Simulation summary

Task: estimate the DFT-r2SCAN result for tetragonal Pd12 Ti1 Y3 (P4/mmm).
Answer: bulk resistivity times mean free path along the axis where the product is largest 24.7 ×10⁻¹⁶ Ω m²

Q: What does DFT-r2SCAN give for orthorhombic Rh5 W1 (Cmmm)?
A: The bulk resistivity times mean free path along the axis where the product is largest is 12.1 ×10⁻¹⁶ Ω m².

Q: What does DFT-r2SCAN give for monoclinic Al2 Ga12 Mg5 (C2/m)?
A: The bulk resistivity times mean free path along the axis where the product is largest is 20.2 ×10⁻¹⁶ Ω m².

Task: estimate the DFT-r2SCAN result for orthorhombic Ga1 Nb2 Zr1 (Cmcm).
Answer: bulk resistivity times mean free path along the axis where the product is largest 23.1 ×10⁻¹⁶ Ω m²

Task: estimate the DFT-r2SCAN result for hexagonal Fe2 Hf3 Zn3 (P-62m).
Answer: bulk resistivity times mean free path along the axis where the product is largest 43.6 ×10⁻¹⁶ Ω m² and degree of transport spin polarisation 35 %

Q: What does DFT-r2SCAN give for La2CoIr3As4 (P-4m2)?
A: The bulk resistivity times mean free path along the axis where the product is largest is 35.3 ×10⁻¹⁶ Ω m².

Q: What does DFT-r2SCAN give for Ti4CrAl3 (P4/mmm)?
A: The bulk resistivity times mean free path along the axis where the product is largest is 84.4 ×10⁻¹⁶ Ω m² and the degree of transport spin polarisation is 33 %.

Task: estimate the DFT-r2SCAN result for tetragonal Pt2 Ti5 V1 (P-4m2).
Answer: bulk resistivity times mean free path along the axis where the product is largest 29.1 ×10⁻¹⁶ Ω m²

Q: What does DFT-r2SCAN give for BaSrPt10 (Pmmm)?
A: The bulk resistivity times mean free path along the axis where the product is largest is 17.1 ×10⁻¹⁶ Ω m².

Task: estimate the DFT-r2SCAN result for tetragonal La2 Mg1 Pt4 Sb3 (P-4m2).
Answer: bulk resistivity times mean free path along the axis where the product is largest 26.8 ×10⁻¹⁶ Ω m²

Q: What does DFT-r2SCAN give for monoclinic Au3 Pd6 Zn1 (P21/m)?
A: The bulk resistivity times mean free path along the axis where the product is largest is 17.1 ×10⁻¹⁶ Ω m².

Task: estimate the DFT-r2SCAN result for Sr2PdCu3Sb4 (P-4m2).
Answer: bulk resistivity times mean free path along the axis where the product is largest 33.2 ×10⁻¹⁶ Ω m²

Q: What does DFT-r2SCAN give for monoclinic Ni2 Pt1 (C2/m)?
A: The bulk resistivity times mean free path along the axis where the product is largest is 7.35 ×10⁻¹⁶ Ω m² and the degree of transport spin polarisation is 30 %.

Q: What does DFT-r2SCAN give for tetragonal Al7 Au1 La2 (P-4m2)?
A: The bulk resistivity times mean free path along the axis where the product is largest is 67.4 ×10⁻¹⁶ Ω m².

Task: estimate the DFT-r2SCAN result for tetragonal Mn4 Si2 Zr1 (P42/mnm).
Answer: bulk resistivity times mean free path along the axis where the product is largest 25.1 ×10⁻¹⁶ Ω m²

Q: What does DFT-r2SCAN give for orthorhombic Ni4 Y3 Zn4 (Immm)?
A: The bulk resistivity times mean free path along the axis where the product is largest is 26.4 ×10⁻¹⁶ Ω m².

Q: What does DFT-r2SCAN give for Ti3FeRu4 (P4/mmm)?
A: The bulk resistivity times mean free path along the axis where the product is largest is 17.9 ×10⁻¹⁶ Ω m² and the degree of transport spin polarisation is 5 %.

Task: estimate the DFT-r2SCAN result for monoclinic Cu2 Pd5 Pt5 (C2/m).
Answer: bulk resistivity times mean free path along the axis where the product is largest 11.3 ×10⁻¹⁶ Ω m²

Q: What does DFT-r2SCAN give for trigonal Cu2 O9 Sr3 Ta1 (P-3m1)?
A: The bulk resistivity times mean free path along the axis where the product is largest is 36.1 ×10⁻¹⁶ Ω m².

Q: What does DFT-r2SCAN give for monoclinic Ag3 Sn4 (C2/m)?
A: The bulk resistivity times mean free path along the axis where the product is largest is 12.3 ×10⁻¹⁶ Ω m².

Task: estimate the DFT-r2SCAN result for tetragonal As1 Ir1 Pd1 (P4/nmm).
Answer: bulk resistivity times mean free path along the axis where the product is largest 43.4 ×10⁻¹⁶ Ω m²

Q: What does DFT-r2SCAN give for rhombohedral Ba3 Mg8 Sr1 (R3m)?
A: The bulk resistivity times mean free path along the axis where the product is largest is 22.2 ×10⁻¹⁶ Ω m².

Task: estimate the DFT-r2SCAN result for orthorhombic Ir1 Sn2 (Cmce).
Answer: bulk resistivity times mean free path along the axis where the product is largest 59.6 ×10⁻¹⁶ Ω m²

Q: What does DFT-r2SCAN give for SrRhPtGe2 (P4/nmm)?
A: The bulk resistivity times mean free path along the axis where the product is largest is 39.3 ×10⁻¹⁶ Ω m².

Q: What does DFT-r2SCAN give for trigonal B2 Ge1 La3 Rh9 (P-3m1)?
A: The bulk resistivity times mean free path along the axis where the product is largest is 21.6 ×10⁻¹⁶ Ω m².

Q: What does DFT-r2SCAN give for SrLa2Ag2Al7 (R-3m)?
A: The bulk resistivity times mean free path along the axis where the product is largest is 26.9 ×10⁻¹⁶ Ω m².

Task: estimate the DFT-r2SCAN result for monoclinic Pt4 Y3 Zn2 (C2/m).
Answer: bulk resistivity times mean free path along the axis where the product is largest 23.3 ×10⁻¹⁶ Ω m²

Task: estimate the DFT-r2SCAN result for hexagonal Hf5 O1 Sn3 (P63/mcm).
Answer: bulk resistivity times mean free path along the axis where the product is largest 32.6 ×10⁻¹⁶ Ω m²

Task: estimate the DFT-r2SCAN result for tetragonal In1 Rh8 (I4/mmm).
Answer: bulk resistivity times mean free path along the axis where the product is largest 8.16 ×10⁻¹⁶ Ω m² and degree of transport spin polarisation 35 %

Task: estimate the DFT-r2SCAN result for rhombohedral Pd2 Rh1 Sn4 (R-3m).
Answer: bulk resistivity times mean free path along the axis where the product is largest 23.9 ×10⁻¹⁶ Ω m²

Task: estimate the DFT-r2SCAN result for Nb6VW5 (Immm).
Answer: bulk resistivity times mean free path along the axis where the product is largest 11.6 ×10⁻¹⁶ Ω m²

Q: What does r2SCAN+rVV10 give for monoclinic Au1 Ba6 Rh1 (C2/m)?
A: The bulk resistivity times mean free path along the axis where the product is largest is 64.9 ×10⁻¹⁶ Ω m².